First-principles data

compound  space group  system  functional  remark  result
the aqueous reaction H2O + GeH(OH)2(GeH3) → H2 + Ge(OH)3(GeH3)  -  undissociated molecules at 1 mol/L in pure water, no explicit solvent  PBE0-D3(BJ)/SMD//B3LYP-D4  checked against only a few measurements  Gibbs energy of reaction at 25 °C -20.5 kJ/mol
wurtzite aluminum nitride  -  S_N, charge state +1  PBEsol (partly with r²SCAN force constants) + T-matrix  not checked against measurements; the defect's scattering is probably a little low; a weak resonance can come from the cell's size  resonant phonon-scattering frequency 4.7 THz
α-quartz GeO2  P3121  interstitial Cu, in the lowest form on its migration path  DFT-r2SCAN  not checked against measurements  relaxation volume (charge +1, Fermi level at the valence band top) 9.3 Å³; relaxation volume (charge +1, Fermi level at the conduction band bottom) 16.0 Å³
single W adatom on a pseudomorphic Nb monolayer on W(110)  -  -  DFT-PBEsol  the same calculation in r2SCAN+rVV10 missed its lab check on metal adatoms; functionals disagree on its spin; the added element's arrangement is assumed  adsorption energy from the free atom (negative if bound) -6.320 eV
HCl on Ge(100)-(2×1) where every dimer carries one OH on one atom and one H on the other, the OH always on the same side of the row  -  coverage 0.78 per nm², reacted: split into Cl (on Ge) and OH2 (with OH from the surface, unbound), 1 Cl-H bond opened  RPBE-D3//r²SCAN+rVV10  not checked against measurements; other products may be lower  reactive adsorption energy from the gas (negative if exothermic) -1.18 eV
bond scission of adsorbed SiI(CH₃)₃ that gives Si(CH₃)₃* and I* on molybdenum (110)  -  -  harmonic transition-state theory on optB88-vdW//rev-vdW-DF2  the same calculation in rev-vdW-DF2 missed its lab check on barriers  log10 of the forward rate constant in s⁻¹ (200 °C) 10.4; log10 of the forward rate constant in s⁻¹ (300 °C) 10.7; log10 of the forward rate constant in s⁻¹ (400 °C) 10.9; log10 of the backward rate constant in s⁻¹ (300 °C, per site at unit coverages) -3.0; log10 of the reaction probability per collision from the gas (300 °C) 0.0
hydroxylated (101) face of α-cristobalite SiO₂ with 4.9 OH nm⁻² present as single silanols  -  band of the bend of OH bonded to Si (mixed with the motion of the slab's own bonds; the 2nd highest in wavenumber of 3 such; one mode per cell) at the reacting site before the step Hf-O-H* + HfCl4 → Hf-O-HfCl3* + HCl (earlier: HfCl4 binds at O-H and loses Cl as HCl, then H2O replaces the grafted group's Cl with OH, releasing HCl (three times)), cell covering 1.6 square nanometres  DFT-PBEsol  not checked against measurements  infrared intensity (per cell, field normal to the surface) 5.0 km/mol
Ruddlesden-Popper Sr2HfO4  -  stress-free, space group P42/ncm, the ideal Ruddlesden-Popper cell's axes a ≤ b  DFT-PBEsol  the same calculation in r2SCAN+rVV10 missed its lab check  soft-mode frequency along a 131 cm-1; soft-mode frequency along b 131 cm-1; soft-mode frequency along c 156 cm-1; soft-mode share of the ionic permittivity along a 0.12; soft-mode share of the ionic permittivity along b 0.12; soft-mode share of the ionic permittivity along c 0.23
the gas-phase reaction Ta(SiH3)Cl4 → TaCl4 + SiH3  -  -  ωB97M-V//PBE0-D3(BJ)  not checked against measurements  bond dissociation enthalpy at 298 K 179.5 kJ/mol; Gibbs energy of reaction at 298 K and 1 bar 134 kJ/mol; Gibbs energy of reaction at 500 K and 1 bar 103 kJ/mol; Gibbs energy of reaction at 700 K and 1 bar 73 kJ/mol
TiHBr₃ adsorbed on the Al-terminated (110) surface of γ-TiAl  -  -  optB88-vdW//rev-vdW-DF2  the same calculation in rev-vdW-DF2 missed its lab check  formation energy (against Ti(s), HBr(g) and H2(g)) -6.33 eV
ZnEt2 adsorbed on hydroxylated monoclinic ZrO2(-111), with 4.5 bridging OH per nm²  -  molecular adsorption, coverage 0.75 nm⁻²  RPA+rSE@PBEsol//r²SCAN+rVV10  not checked against measurements; a bond of the surface opens  adsorption energy (negative if bound) -1.46 eV
monoclinic HfO2  P21/c  interstitial N, in its lowest form at each charge  DFT-HSE06  not checked against measurements  relaxation volume (charge +2, Fermi level at the valence band top) 5.0 Å³; relaxation volume (charge +2, Fermi level at the conduction band bottom) 5.1 Å³
ZrO₂:Ca (Pca2₁, 3.12% cation-site substitution, 1.56% of O sites vacant for charge balance)  -  +2% biaxial strain relative to the polar phase's (001) plane, lowest-energy orientation for this phase, one Zr₃₁CaO₆₃ SQS cell  DFT-PBEsol  not checked against measurements  shortest edge of the pseudocubic cell 4.994 Å; middle edge of the pseudocubic cell 5.156 Å; longest edge of the pseudocubic cell 5.364 Å
TaC  Fm-3m  Si on C's site  RPBE on r²SCAN geometries  not checked against measurements  solution energy (against bulk Si and diamond) 3.83 eV
cubic NiAl (nickel monoaluminide)  Pm3̄m  chemical (antisite) disorder, long-range atomic order 0.00, ordered limit 1, random limit 0  r²SCAN on PBEsol geometries  the lattice partly rebuilt itself on relaxing; a cell changed shape, which a film might not allow  density of states at the Fermi level 0.43 states/(eV atom); energy above the perfect crystal 0.269 eV/atom
elementary step CCCC_ad → 2 C2_ad on Si-terminated TaSi₂(101̄2)  -  -  rev-vdW-DF2  not checked against measurements  reaction energy (each species adsorbed separately) 0.97 eV
molecular O₂ at an interstitial site in a-InGaZnO₄  -  void-edge site that at charge 0 holds end-on triplet O₂, distal O not bonded to a metal, proximal O 2.46 Å from Zn, E_F at the conduction band bottom, measured against gas-phase O₂  DFT-HSE06  a learned potential made the glass; not checked against measurements, and a related check on crystals missed; without dispersion; one site in one model  formation energy (charge 0) 1.30 eV; formation energy (charge -1) 0.04 eV; formation energy (charge -2) -0.24 eV
Ga dangling bond (backed by three N) with Ge in place of the Ga near the interface of SiO2 on the polar faces of GaN  -  0.7 Å deep in GaN, interface 1, Ga-face (0001) GaN/SiO₂  DFT-HSE06  one site in one model; shallow levels aren't counted  stable charge with the Fermi level at the VBM of GaN 2 e; stable charge with the Fermi level at the CBM of GaN 0.00 e
Pt in place of one Si atom 4.5 Å below the Si-terminated hexagonal MoSi2(10-11) surface  -  -  rev-vdW-DF2  this method missed its lab check on pure metals  substitution energy (Pt taken from solid Pt, Si returned to solid Si) 1.25 eV
amorphous indium gallium oxide with an atomic In:Ga ratio of 1:5  -  O atom (bonded to 3 Ga at 1.85 to 1.97 Å), defect-free quenched configuration #2  DFT-r2SCAN  such values missed their lab check; a learned potential made the glass  quadrupole coupling C_Q of ¹⁷O 7.40 MHz; field-gradient asymmetry η 0.16
amorphous porous organosilicate (SiCOH) with a 2:3 molar ratio of methyl groups to silicon (Si₂₇C₁₈O₄₅H₅₄ structural model)  -  reaction Si-CH3 + HCl → Si-Cl + CH4 of one molecule with one Si-CH3 bond, at one 1.84 Å bond picked for a low transition state, with the attacked Si bonded to O at 1.61, O at 1.63, O at 1.63 and C at 1.84 Å, and the leaving C to 3 H and 1 Si at angles of 111°, 111° and 112° to the bond, at the transition state  r²SCAN+rVV10  the glass is a bond-switching model  imaginary wavenumber with the rest of the glass held still 273 cm-1; distance from the attacked Si to the leaving C 2.22 Å; distance from the attacked Si to the molecule's Cl 2.75 Å; distance from the molecule's Cl to the transferred H 1.88 Å; distance from the leaving C to the transferred H 1.21 Å
Si(100)-(2×1), with one H on each dimer atom, carrying the product of Si-H* + RuCpEt(CO)2 → Si-RuEt(CO)2* + CpH  -  H2 adsorbed, cell footprint 1.18 nm²  rev-vdW-DF2//r²SCAN+rVV10  not checked against measurements; includes a rearrangement of the surface  molecular adsorption energy (negative if bound) -0.70 eV
clean CoSi₂(111) surface with Si–Co–Si trilayer termination  -  Si atom (bonded to 3 H and N) of intact adsorbed SiH3(NEt2), adsorbed at a surface density of 0.91 × 10¹⁴ per cm²  RPBE ΔSCF on r²SCAN+rVV10 geometries  not checked against measurements; at best metastable, as a reacted form is lower  core-level Si 2p3/2 binding-energy shift (relative to Si bonded to 3 H and N in gaseous SiH3(NEt2), after adding the adsorbate-free surface's work function) -0.26 eV
hydroxylated hexagonal La₂O₃(0001) surface with 10.0 OH/nm²  -  reaction O-H* + ZrCp(NMe2)3 → O-Zr(C5H5)(NMe2)2* + HNMe2 (first ligand exchange), cell cross-section 1.20 nm² parallel to the surface  r²SCAN+rVV10  not checked against measurements  adsorption energy before reaction (negative if bound) -1.44 eV; reaction energy (from the separated reactants to the separated products) -1.36 eV; reaction energy (from the separated reactants to the separated products, at the best site found) -1.93 eV; reaction energy (from the separated reactants to the adsorbed products, before desorption) -1.89 eV; desorption energy of the gaseous product 0.54 eV